Computed values

[r2SCAN] (010)-oriented Cd2Hg3STe4 surface (Cm), 9.0 Å slab: E_vac − E_CBM = 4.12 eV
[PET-OMat-S (machine-learned potential)] Zn4S3Se (P63mc), Se-site Br, 1 out of 6: ΔE_sub = 0.63 eV
[PBEsol] zinc metatitanate (Cmc21): minimum optical phonon frequency ω_min at the Γ point (imaginary modes negative) = 47.72 cm-1
[SevenNet-l3i5 (machine-learned potential)] Mg2LaPd (Cmcm): enthalpy of formation = -0.54 eV/atom
[r2SCAN] ScTi2PtN (I4/mcm), neutral vacant Sc site, relative to the pure elements, supercell of 30 atoms: ΔEf = 3.99 eV
[OFR2] Ga2Al4N5As (Cm), neutral Al on the Ga site (next to 4 N), 24 atoms per supercell: density of electronic states g(E) within roughly 0.4 eV on either side of the Fermi level = 0.036 states/eV per atom
[HISS] SrPb2Te2Se (C2/m): effective mass of electrons = 0.21 m_0
[BEEF-vdW] La3FeAl3Si2 (P31m), neutral vacant Al site, relative to the pure elements, supercell of 27 atoms (remark: doubtful: it includes the strain energy of another functional's geometry): ΔEf = 1.84 eV
[evGW0@PBEsol] wolframite indium orthotantalate, O-site Si (next to 1 In and 2 Ta), 1 out of 16 (remark: doubtful): calculated largest gap near EF = 2.194 eV
[HSE06] (001)-oriented Pd2Al surface (I4/mmm), 14.8 Å slab (remark: doubtful): density of electronic states g(E) within roughly 0.2 eV on either side of the Fermi level = 0.359 states/eV per atom
[BEEF-vdW] Ti4AuAsN2 (P-6m2), (11-20) surface, 7.7 Å film: electron work function = 3.94 eV
[PBEsol] SrAgZnSi2 (I-4m2), Zn-site In, 1 out of 5: ΔE_sub = 0.38 eV
[PBEsol] (100)-oriented Ta6VFe surface (I4/mmm), 4.5 Å slab: electron work function = 4.62 eV
[r2SCAN+SOC] BaY4In5 (P4/mmm) (remark: doubtful: it includes the strain energy of another functional's geometry): enthalpy of formation = -0.61 eV/atom
[SOGGA11] Cd2Zn2S3Se (Cm): harmonic mean of the directional hole effective masses = 0.458 m_0
[PBEsol] TiFePt2 (I4/mmm): minimum optical phonon frequency ω_min at the Γ point (imaginary modes negative) = 106.3 cm-1